DFT results

r2SCAN+rVV10 gives the reaction O-Ti(OiPr)3* + H2O → O-Ti(OH)(OiPr)2* + iPrOH (co-reactant's ligand exchange; following O-H* + Ti(OiPr)4 → O-Ti(OiPr)3* + iPrOH; the grafted Ti is bonded to two O of the surface) on hydroxylated monoclinic ZrO2(-111), with 4.5 bridging OH per nm² (1.33 nm² cell) a length of the newly formed Ti–O bond in the product of 1.83 Å.